First-principles data

crystal  symmetry  system  method  remark  EA [eV]
InGeS3  P-31m  2D slab, 2-layer  HISS  -  4.3
CdZn3O4(100)  I-42m  t_film = 7.0 Å  DFT-HSE06  -  5.6
Cs2CaI4(100)  I4/mmm  t_film = 9.1 Å  DFT-r2SCAN  -  1.4
Zr3S5Te  -  2D slab  optB88-vdW  doubtful  5.3
Cs2Se  Fdd2  (010) surface, 9.6 Å film  DFT-HSE06  -  0.8
magnesium iodide  R-3m  2D slab, 2-layer  DFT (LDA)  -  3.4
La2OS2  Cmc21  (010) surface, 7.6 Å film  MVS  -  2.4
Hf2SeTe3  Pm  sheet, 1 layer  HISS  doubtful  4.7